Crystal  Symmetry  Method  Result
YCu₄Zn  No. 216  r2SCAN  states at the Fermi level per eV per atom of its element (Y 4d) 0.66; states at the Fermi level per eV per atom of its element (Cu 3d) 0.11; states at the Fermi level per eV per atom of its element (Zn 3d) 0.004
HfZr₂C₃  No. 12  r2SCAN  states at the Fermi level per eV per atom of its element (Hf 5d) 0.070; states at the Fermi level per eV per atom of its element (Zr 4d) 0.083; states at the Fermi level per eV per atom of its element (C 2p) 0.16
Y₂Rh₃Ge  No. 194  r2SCAN  states at the Fermi level per eV per atom of its element (Y 4d) 0.50; states at the Fermi level per eV per atom of its element (Rh 4d) 0.60; states at the Fermi level per eV per atom of its element (Ge 4s) 0.058; states at the Fermi level per eV per atom of its element (Ge 4p) 0.57
Cu2ZnSbS4  I-42m  r2SCAN  states at the Fermi level per eV per atom of its element (Cu 3d) 0.30; states at the Fermi level per eV per atom of its element (Zn 3d) 0.016; states at the Fermi level per eV per atom of its element (Sb 5s) 0.47; states at the Fermi level per eV per atom of its element (Sb 5p) 0.048; states at the Fermi level per eV per atom of its element (S 3p) 0.50